We ran HSE06 on a substitutional Cl impurity at the O site (Cl<sub>O</sub>) (site 1 of 2) in tetragonal Ba2 Fe1 O6 Sr1 (space group I4/m, no. 87) (1 in every 24 substituted) (remark: doubtful: the cell isn't fully relaxed) and found that its density of states within about 0.4 eV of the Fermi level is 0.022 states/eV per atom, its spin polarisation near the Fermi level is -96.36 %, its net spin moment of the cell is 15 μB and its largest spin moment on one atom is 2.663 μB.